Calculated properties

DFT-LDA predicts that Ag in Fm-3m (+0.75% biaxial strain in the (001) plane) has a ρλ figure of merit for basal-plane transport of 8.211 10⁻¹⁶ Ω m², an out-of-plane (c-axis) ρλ product of 8.226 10⁻¹⁶ Ω m², an energy difference ΔE with respect to the unstrained lattice of 0.256 meV per atom and a half-trace of the in-plane stress tensor (compression negative) of 0.424 GPa. AM05 gives Al (aluminium) in No. 225 (+0.8% biaxial strain in the (111) plane) a ρλ figure of merit for basal-plane transport of 4.994 10⁻¹⁶ Ω m², an out-of-plane (c-axis) ρλ product of 5.053 10⁻¹⁶ Ω m², an energy difference ΔE with respect to the unstrained lattice of 0.909 meV per atom and a half-trace of the in-plane stress tensor (compression negative) of 1.235 GPa. PW91 gives beta-elemental tin in No. 141 a ρλ figure of merit for basal-plane transport of 7.942 10⁻¹⁶ Ω m² and an out-of-plane (c-axis) ρλ product of 9.672 10⁻¹⁶ Ω m². DFT (PBEsol) predicts that rock-salt ZrN in Fm-3m (-2.25% biaxial strain in the (001) plane) has a ρλ figure of merit for basal-plane transport of 6.254 10⁻¹⁶ Ω m², an out-of-plane (c-axis) ρλ product of 6.660 10⁻¹⁶ Ω m², an energy difference ΔE with respect to the unstrained lattice of 26.50 meV per atom and a half-trace of the in-plane stress tensor (compression negative) of -17.01 GPa.